Computed values

SrSn₃Se₄ [Pm, no. 6] was studied in r2SCAN meta-GGA, where its magnetic moment equals 0.0 μB per atom.